Simulation summary

Within r2SCAN meta-GGA, monoclinic SrBiO3 is found to have a high-frequency dielectric constant ε∞ of 6.97, a lowest optical phonon frequency at Γ of 60 cm⁻¹ and a wavenumber of the highest vibrational mode at the Brillouin zone center with TO–LO splitting of 556 cm⁻¹.

Pb8Te (lead telluride) in I4/mmm was studied in r²SCAN+rVV10, where its formation energy equals 0.0 eV/atom.

Within r²SCAN+rVV10, lead monoxide (PbO) in Pmn2_1 is found to have a formation energy of -1.2 eV/atom. Experiment gives PbO (red, P4/nmm) a formation enthalpy of -218.9 kJ/mol (298 K).

Cd2ZnS3 (cadmium zinc sulfide) in Cmc2_1 was studied in r²SCAN+rVV10, without spin-orbit coupling, over all directions, where its CBM effective mass equals 0.18 mₑ.

Within r2SCAN meta-GGA, interstitial He in ScFeC2 in P4/nmm (remark: in a cell of 32 atoms) is found to have a binding energy for single-He insertion of -3.49 eV and an effective volume of one added helium atom of 7.6 Å3.

Y2Zr2N3 (yttrium zirconium nitride) in R-3m (rich: N) was studied in r2SCAN meta-GGA, where its surface energy of the easiest face's energetically favored termination at the upper limit of the N chemical potential equals 1.19 J m-2.

Within r²SCAN+U, a neutral vacancy on the vanadium sublattice (v_{V}) in Mg5VO6 (magnesium vanadium oxide) in C2/m is found to have a vacancy-induced change in total magnetic moment of 2.15 Bohr magnetons.

Within r2SCAN meta-GGA, the (213) surface of Ni-Ir compound NiIr3 in I4/mmm is found to have a specific surface energy of 2.7 J m-2.

Within r2SCAN meta-GGA, L21 Ni2TaGa is found to have a formation energy of -0.4 eV/atom.

Within r2SCAN meta-GGA, TmAgW2O8 in P2/c is found to have a shear modulus of 38 GPa and a Young modulus of 102 GPa.

The (111) surface of La-Al compound La3Al in Pm-3m was studied in r2SCAN meta-GGA, where its specific surface energy equals 0.8 J m-2.

Within r²SCAN+U, ordered Mg0.125Zn0.875NiO2 in R-3m is found to have a formation energy of -1.5 eV/atom.

Within r2SCAN meta-GGA, hydrogen in an interstitial position (H_{i}) in ScWN3 (scandium tungsten nitride) in R3c (remark: may include the filling of a band) is found to have a binding energy for single-H insertion of -0.31 eV.

Within BEEF-vdW, on RPBE's structures, the (210) surface of TaIrSi in Pnma is found to have an E_ads(H) from BEEF-vdW of -0.50 eV.

The (100) surface of Cu3Au-type MnNi3 was studied in r2SCAN meta-GGA, where its specific surface energy equals 2.5 J m-2.

The (110) surface of FeAlTiO5 (iron aluminum titanium oxide) in Cmc2_1 (on: anion) was studied in r²SCAN+U, where its ΔE_ads (CH3, anion site) equals 0.40 eV.